| Compound | Symmetry | System | Method | Formation energy [eV] |
|---|---|---|---|---|
| Ti2Hf3C3N2 | R3m | neutral H interstitial, 40-atom cell, from the pure elements | r²SCAN | 1.42 |